orthorhombic SnAg₃ (space group Pmmn), D0a structure, axes b < c < a, in tension along [100], other stresses relaxed by RPBE (remark: the same calculation in r2SCAN missed its lab check) -> ideal tensile strength (first peak of the true stress) 2.12 GPa
elementary step HCOOH* → COOH* + H* on CH₃-covered Ru(0001) with 5.9 preadsorbed CH₃ per nm², 1.02 nm² cell by rev-vdW-DF2 (remark: this method missed its lab check on clean surfaces' barriers; any barrier to entering the layer is left out) -> energy of the transition state relative to the gas-phase reactant -0.29 eV
HCOO on Rh(111) in the presence of preadsorbed acac (1.9 ligands/nm²), 1.57 nm² cell, acac: acetylacetonate by optB88-vdW//rev-vdW-DF2 (remark: the same calculation in rev-vdW-DF2 missed its lab check on clean surfaces; the clean surface's cell may differ in width) -> change in adsorption energy from the clean surface (positive if weaker) -0.12 eV
aqueous [Co(C5H7O2)(H2O)4]²⁺, octahedral, singlet, ligand bound by 2 carbonyl O; ligand, in any protonation state: acetylacetonate by B3LYP-D4/C-PCM with no outer waters -> highest harmonic wavenumber 3774 cm-1